the K3Cu(CN)4 (0001) surface (R3c) was studied in r2SCAN+rVV10, where its surface energy per unit area equals 0.31 J/m². Within r2SCAN, the (1 1 1) face of Ta3MoNi2 intermetallic (Fmm2) (no spin) is found to have a surface energy per unit area of 2.95 J/m². The (100) surface of AgMg8Cd7Te16 (Pm) was studied in r2SCAN, where its surface energy per unit area equals 0.24 J/m². The (0 1 1) face of RhPdAuIn2 intermetallic (Amm2) was studied in r2SCAN+rVV10, where its surface energy per unit area equals 1.46 J/m². Within r2SCAN, the Mg8Zn8Sn8Ge8AsN31 (0 0 1) surface (P1) is found to have a surface energy per unit area of 1.57 J/m². The (0001) face of titanium tantalum tungsten nitride Ti2Ta3W2N8 (P-6m2) was studied in r2SCAN, where its surface energy per unit area equals 0.65 J/m². The (110) surface of Cs3ScAs2 (Ibam) was studied in r2SCAN, where its surface energy per unit area equals 0.21 J/m². The (2 0 1) face of Ge(SeO3)(TeO3) (P213) was studied in r2SCAN+rVV10, where its surface energy per unit area equals 1.05 J/m². the Sm4(HO2)(SeO4)4(OH)3·4H2O (0 0 1) surface (P1) was studied in r2SCAN+rVV10, where its surface energy per unit area equals 0.28 J/m². The (1 0 0) face of copper scandium sulfide CuSc5S8 (F-43m) was studied in r2SCAN, where its surface energy per unit area equals 0.46 J/m². Within r2SCAN, the (170) surface of ZnGa5HfN7 (C222) (remark: may be polar) is found to have a surface energy per unit area of 1.99 J/m². the InSBr (11-20) surface (R3m) was studied in r2SCAN+rVV10, where its surface energy per unit area equals 0.50 J/m². Within r2SCAN, the (0 1 1) face of lanthanum silver oxide La3AgO6 (P2/m) is found to have a surface energy per unit area of 0.76 J/m². The (1 0 2) face of Co3BeAl2 intermetallic (P4/mmm) (no spin) was studied in r2SCAN, where its surface energy per unit area equals 2.77 J/m². The (1 1 0) face of barium titanium tin oxide Ba2TiSnO6 (Fm-3m) was studied in r2SCAN, where its surface energy per unit area equals 1.28 J/m². The (310) surface of CrGa4 (Im-3m) (no spin) was studied in r2SCAN, where its surface energy per unit area equals 1.73 J/m². Within r2SCAN+rVV10, the (0 0 1) face of lithium niobium oxide Li2NbO3 (Immm) is found to have a surface energy per unit area of 1.21 J/m². Within r2SCAN, the (0 1 0) face of vanadium cobalt boride V3Co2B4 (Immm) is found to have a surface energy per unit area of 3.24 J/m². Within r2SCAN+rVV10, the C12As4N12BrF31 (-1 1 1) surface (P1) is found to have a surface energy per unit area of 0.16 J/m². Within PBEsol, the (2 1 0) face of barium platinum silicide BaPtSi (P213) is found to have a surface energy per unit area of 1.04 J/m². The (1 1 0) face of potassium zinc hydride K3ZnH5 (I4/mcm) was studied in r2SCAN, where its surface energy per unit area equals 0.32 J/m². The (3 1 2) face of Mo6Cu3Zn2Al13 intermetallic (Pmmm) was studied in r2SCAN, where its surface energy per unit area equals 1.90 J/m². The (1 0 1) face of gallium aluminum antimonide Ga4Al5Sb9 (I-4m2) was studied in r2SCAN+rVV10, where its surface energy per unit area equals 0.91 J/m². the Nd2Ge2O7 (3 3 1) surface (Fd-3m) was studied in r2SCAN (remark: may be polar), where its surface energy per unit area equals 1.22 J/m². The (0 0 1) face of thorium tantalum carbide Th2Ta2C3 (C2/m) was studied in PBEsol, where its surface energy per unit area equals 1.37 J/m². Within r2SCAN+rVV10, the (2 1 3) face of magnesium rhodium copper antimonide Mg2RhCuSb2 (I-42d) is found to have a surface energy per unit area of 1.30 J/m². Within RPBE, the (0 0 1) face of NiIn3 intermetallic (Cm) (no spin) is found to have a surface energy per unit area of 0.48 J/m². Within r2SCAN, the LiBTeO5 (1 1 0) surface (P21/c) is found to have a surface energy per unit area of 0.57 J/m². Within r2SCAN, the (0001) face of RhPt5 intermetallic (P-3m1) is found to have a surface energy per unit area of 1.52 J/m². Within r2SCAN+rVV10, the (01-11) face of Zr2Be17 intermetallic (R-3m) is found to have a surface energy per unit area of 2.87 J/m². Within r2SCAN+rVV10, the Cu3AsS4 (1 1 0) surface (P-43m) is found to have a surface energy per unit area of 0.08 J/m². Within r2SCAN, the Sn6Sb4OTe (1 0 -1) surface (Cm) is found to have a surface energy per unit area of 0.30 J/m².